Simulation summary

Within r2SCAN, ZnAlPTe (R3m, No. 160) is found to have a me* of 0.35 m_e. Within r²SCAN+SOC, WSi (P4/nmm, No. 129) (uniaxial strain ∥ [100]: -1%) is found to have a density of states within about 0.2 eV of the Fermi energy of 0.212 states/eV per atom, a mean Fermi speed of 4.790 10⁵ m/s, a total energy per atom referenced to zero strain of 1.314 meV atom⁻¹ and a uniaxial stress σ (positive in tension) of -3.153 GPa. CaSnPbTe3 (Imm2) was studied in r2SCAN, where its me* equals 0.14 m_e. Within PBEsol, Cr5S4 (I4/m) (remark: not the ground state) is found to have a lowest ω_opt(Γ) (< 0 if imaginary) of 169.2 cm^-1. Within MS-PBEl, ordered GaP₀.₅Sb₀.₅ (R3m, No. 160) is found to have a density of states within about 0.2 eV of the Fermi energy of 0.024 states/eV per atom. MgCuInTe2S (Cm) was studied in r2SCAN, where its enthalpy of formation equals -0.67 eV per atom. cubic zinc(II) selenide was studied in HSEsol, where its calculated band gap Eg equals 2.28 eV. Experimentally, ZnSe (F-43m) has a band gap of 2.6 eV (cubic). NaAgHgSiTe₄ (I-4, No. 82) was studied in HSE06, where its calculated band gap Eg equals 1.49 eV. Within SG4, SrPtSi3 (Fmm2) is found to have a density of states within about 0.4 eV of the Fermi energy of 0.296 states/eV per atom. Within BEEF-vdW, NaSr₂InI₂Br₄ (P1, No. 1) (under 2 GPa pressure) is found to have a volume of 35.0 Å³ per atom. Within PBEsol, BaPbF4 (P4/mmm) is found to have a hole eff. mass (directional harmonic avg.) of 2.723 m_e, a Voigt–Reuss–Hill shear modulus of 24.50 GPa, a Young's modulus (Voigt–Reuss–Hill average) of 65.68 GPa, a Poisson's ratio (Hill) of 0.341 and a longitudinal sound velocity vl (polycrystalline) of 3.975 km/s. Within SevenNet-l3i5 (machine-learned potential), Nb6C2ON3 (Cm) (+1.2% biaxial strain in the (001) plane) (remark: without LO-TO splitting) is found to have a highest optical phonon frequency at Γ of 676 cm^-1. Cs₂Ga₂Bi₂O (C2/m, No. 12) was studied in r2SCAN, where its enthalpy of formation equals -0.79 eV per atom. Within PBEsol, HfTi3Ga2N2 (P3m1) is found to have a density of states within about 0.2 eV of the Fermi energy of 0.388 states/eV per atom, a Voigt–Reuss–Hill shear modulus of 114.9 GPa, a Young's modulus (Voigt–Reuss–Hill average) of 281.1 GPa, an elastic modulus C11 of 316.1 GPa, an elastic modulus C12 of 89.69 GPa and an elastic modulus C13 of 103.5 GPa. Ba₂Bi₂O₂Te₃ (C2/m, No. 12) was studied in DD-r²SCANH, where its calculated band gap Eg equals 1.86 eV. Within r2SCAN, B20 PtAl (P213) (+3.6% uniaxial strain along [111]) is found to have a volume of 14.7 Å³ per atom. HfRuIrTl (F-43m, No. 216) was studied in WC, where its density of states within about 0.2 eV of the Fermi energy equals 0.167 states/eV per atom and its mean Fermi speed equals 3.971 10⁵ m/s. Y₃ZrN₄ (Cmmm, No. 65) was studied in PBEsol, where its volume equals 13.5 Å³ per atom. Within MS-PBEl, Y₂InSe (R-3m, No. 166) is found to have a density of states within about 0.2 eV of the Fermi energy of 0.433 states/eV per atom and a mean Fermi speed of 5.230 10⁵ m/s. MgZnGa (F-43m, No. 216) was studied in PBEsol, where its elastic modulus C44 equals 31.32 GPa, its directionally averaged bare plasma frequency equals 7.282 eV, its direction-averaged ρλ equals 10.40 10⁻¹⁶ Ω m², its Poisson's ratio (Hill) equals 0.294, its longitudinal sound velocity vl (polycrystalline) equals 4.435 km/s and its aggregate shear-wave velocity VS equals 2.396 km/s. Within optB86b-vdW, TiNiCuAl (F-43m, No. 216) is found to have a density of states within about 0.2 eV of the Fermi energy of 0.519 states/eV per atom, a mean Fermi speed of 3.127 10⁵ m/s, a Voigt–Reuss–Hill shear modulus of 64.05 GPa, a Young's modulus (Voigt–Reuss–Hill average) of 169.0 GPa, an elastic modulus C11 of 198.6 GPa and an elastic modulus C12 of 135.1 GPa. Within r2SCAN, scheelite-type lutetium orthovanadate (shear strain of +3% between the [100] and [001] directions) is found to have a total energy per atom referenced to zero strain of 1.977 meV atom⁻¹ and a shear stress τ of 1.863 GPa. ZrSn₃S₇Se (P3m1, No. 156) (shear strain of +3.38% between the [11-20] and [1-100] directions) was studied in HSE06+D3(BJ), where its calculated minimum vertical band gap equals 1.651 eV, its total energy per atom referenced to zero strain equals 4.267 meV atom⁻¹ and its shear stress τ equals 1.838 GPa. Within PBEsol, Mo5Ru3 (P4/mmm) is found to have an enthalpy of formation of 0.25 eV per atom.